Simulation summary

Crystal  Space group  System  Theory  Remark  Result  experiment
WNiAs2  P6_3/mmc  same cell size and shape as NiWP2  r2SCAN+rVV10  -  electronic density of states near the Fermi level (within about 0.2 eV) 0.229 states/eV per atom  -
CsCl-type PdMn  -  ε_biax = -1.2% in the (001) plane  WC  not the ground state  electronic density of states near the Fermi level (within about 0.2 eV) 0.559 states/eV per atom; average Fermi velocity 4.922 10⁵ m/s; spin polarisation in the vicinity of the Fermi level -53.63 %; highest spin moment of any atom 3.788 Bohr magnetons; magnetocrystalline anisotropy energy (positive for an easy axis) -0.041 meV per atom; magnetocrystalline anisotropy energy density (positive for an easy axis) -0.445 MJ/m³  unstrained PdMn (CuAuI type, P4/mmm): ordered moment 4.4 μB (for Mn, 298 K, neutron diffraction)
bismuth monoiodide  F-43m  -  r2SCAN+D3(BJ)  -  electronic density of states near the Fermi level (within about 0.2 eV) 1.246 states/eV per atom; average Fermi velocity 3.661 10⁵ m/s; relative energy vs. the C2/m polymorph 1043 meV per atom  -
TaZrSr2O6  Fm-3m  -  DFT (LDA)  -  electronic density of states near the Fermi level (within about 0.2 eV) 0.190 states/eV per atom  -
Hg6Mg2Sr  Immm  same cell size and shape as SrMg2Zn6  DFT-HSE06  -  electronic density of states near the Fermi level (within about 0.2 eV) 0.323 states/eV per atom  -
In5AuSc  P4/mmm  -2% [001] uniaxial strain  DFT-r2SCAN  -  electronic density of states near the Fermi level (within about 0.2 eV) 0.412 states/eV per atom; strain energy 1.873 meV per atom; tension-positive uniaxial stress -1.425 GPa  -
Sc3Pd2GaSn3  P-6  -  DFT-PBEsol  -  electronic density of states near the Fermi level (within about 0.2 eV) 0.571 states/eV per atom  -
NiIr3Ga4  Im-3m  -  SCAN  -  electronic density of states near the Fermi level (within about 0.2 eV) 0.463 states/eV per atom  -
orthorhombic nickel germanide  Pnma  +3.6% [100]/[001] shear strain  DFT (LDA)  -  electronic density of states near the Fermi level (within about 0.2 eV) 0.328 states/eV per atom  -
SnAlCa6O2  Fm-3m  ε_biax = +3% in the (001) plane  DFT-PBEsol  -  electronic density of states near the Fermi level (within about 0.2 eV) 0.442 states/eV per atom; strain energy 7.726 meV per atom; avg. in-plane stress (+ = tension) 1.983 GPa  -
Zr2CrWN4  C2/m  -  DFT-PBEsol  -  electronic density of states near the Fermi level (within about 0.2 eV) 0.338 states/eV per atom; spin polarisation in the vicinity of the Fermi level 13.84 %; highest spin moment of any atom 2.291 Bohr magnetons  -
Zn2PdY3  P4/mmm  -2.4% [001] uniaxial strain  DFT-PBEsol  -  electronic density of states near the Fermi level (within about 0.2 eV) 0.665 states/eV per atom; strain energy 2.984 meV per atom; tension-positive uniaxial stress -1.674 GPa  -
FeRuP2  P2_1/m  (001) biaxial strain, ε_∥ = +1%, ε_⊥ = 0  DFT-r2SCAN  -  electronic density of states near the Fermi level (within about 0.2 eV) 0.339 states/eV per atom; spin polarisation in the vicinity of the Fermi level -16.74 %; highest spin moment of any atom 0.632 Bohr magnetons  -
Sb2CuTe4  P3m1  -  OFR2  -  electronic density of states near the Fermi level (within about 0.2 eV) 0.471 states/eV per atom  -
A15 Nb3Si  -  +1.6% [001] uniaxial strain  DFT (LDA)  -  electronic density of states near the Fermi level (within about 0.2 eV) 1.280 states/eV per atom  -
TiSc3O  Pm-3m  same cell size and shape as Sc3SnO  MGGAC  -  electronic density of states near the Fermi level (within about 0.2 eV) 0.784 states/eV per atom; spin polarisation in the vicinity of the Fermi level -39.20 %  -
Ta5TiGa2C2  Amm2  -  AM05  -  electronic density of states near the Fermi level (within about 0.2 eV) 0.447 states/eV per atom  -
CTe2  Cmce  at 4 GPa  rVV10  -  electronic density of states near the Fermi level (within about 0.2 eV) 0.171 states/eV per atom  -
Li2NbF6  P312  -  DFT-PBEsol  -  electronic density of states near the Fermi level (within about 0.2 eV) 1.554 states/eV per atom  -
Co2CrB4  Immm  -  HISS  -  electronic density of states near the Fermi level (within about 0.2 eV) 0.119 states/eV per atom  -
Al5Co4W  P4/mmm  -  BEEF-vdW  -  electronic density of states near the Fermi level (within about 0.2 eV) 0.515 states/eV per atom; spin polarisation in the vicinity of the Fermi level 22.93 %; highest spin moment of any atom 0.339 Bohr magnetons  -
CuAg2SiSe4  I-42m  -  optPBE-vdW  -  electronic density of states near the Fermi level (within about 0.2 eV) 0.687 states/eV per atom  -
Al6Ru2Mo  Fmmm  ε_biax = -1% in the (001) plane  DFT-PBEsol  -  electronic density of states near the Fermi level (within about 0.2 eV) 0.681 states/eV per atom; strain energy 2.821 meV per atom; avg. in-plane stress (+ = tension) -3.236 GPa  -
Pb4Ge3Sn  Cmm2  ε_biax = +3% in the (100) plane  optPBE-vdW  -  electronic density of states near the Fermi level (within about 0.2 eV) 0.336 states/eV per atom  -
YCoIr4  Cmmm  at 5 GPa  r2SCAN+rVV10  -  electronic density of states near the Fermi level (within about 0.2 eV) 1.223 states/eV per atom  -
RuFeNb6  Pm-3  -  DFT-r2SCAN  -  electronic density of states near the Fermi level (within about 0.2 eV) 0.703 states/eV per atom; VRH shear modulus G 75.05 GPa; aggregate Young's modulus Y (VRH) 201.4 GPa; elastic stiffness constant C11 378.1 GPa; elastic stiffness constant C12 129.8 GPa; elastic stiffness constant C44 52.93 GPa  -
molybdenum monoboride  I4_1/amd  under 4 GPa pressure  DFT-r2SCAN  -  electronic density of states near the Fermi level (within about 0.2 eV) 0.307 states/eV per atom  -
Al2Co2Ti  R3m  -  DFT-r2SCAN  -  electronic density of states near the Fermi level (within about 0.2 eV) 0.870 states/eV per atom; spin polarisation in the vicinity of the Fermi level -33.19 %; highest spin moment of any atom 1.070 Bohr magnetons  -
AlAg3S4  I-42m  same cell size and shape as Cu3AlS4  DFT-HSE06  doubtful: the average over energy may be far from the value at the Fermi level itself, and can even change the other way  electronic density of states near the Fermi level (within about 0.2 eV) 0.491 states/eV per atom  -
Ti4TaNb3  P4/mmm  same cell size and shape as Nb3TaMo4  LDA (VWN)  -  electronic density of states near the Fermi level (within about 0.2 eV) 1.867 states/eV per atom  -
alpha-Fe2O3  R-3c  -  DFT-PBEsol  -  electronic density of states near the Fermi level (within about 0.2 eV) 0.791 states/eV per atom; spin polarisation in the vicinity of the Fermi level -98.54 %; highest spin moment of any atom 0.939 Bohr magnetons  ordered moment 5 μB (α, corundum, for Fe)
AlCr  Cmcm  -  DFT-PBEsol  -  electronic density of states near the Fermi level (within about 0.2 eV) 0.849 states/eV per atom; average Fermi velocity 2.317 10⁵ m/s; spin polarisation in the vicinity of the Fermi level 8.12 %; highest spin moment of any atom 0.602 Bohr magnetons  -